Simulation summary

cubic Cs₂TlAlCl₆ in Fm-3m, No. 225 | vdW-DF2 | volume 32 Å³ per atom
monoclinic Ir₈Ni₃ in C2/m, No. 12, +1.5% [001] uniaxial strain | PET-OMat-S (machine-learned potential) | volume 14 Å³ per atom
tetragonal Al₂FeCu₂ in I4/mmm, No. 139 | GGA-PBEsol | volume 12 Å³ per atom
monoclinic ZnN₆ in C2, No. 5 | CHGNet 0.3.0 (machine-learned potential) | volume 15 Å³ per atom
orthorhombic Hf₃NbCN₃ in Amm2, No. 38 | PET-OMAD-S (machine-learned potential) | volume 11 Å³ per atom
orthorhombic MoIrCo₅Al in Amm2, No. 38 | GAM | volume 12 Å³ per atom
In2TeSe in P3m1 | PET-OMat-S+D3(BJ) (machine-learned potential) | volume 32 Å³ per atom
tetragonal PuFe₂Si₂ in I4/mmm, No. 139 | MACE-MPA-0 (machine-learned potential) (remark: not the ground state) | volume 15 Å³ per atom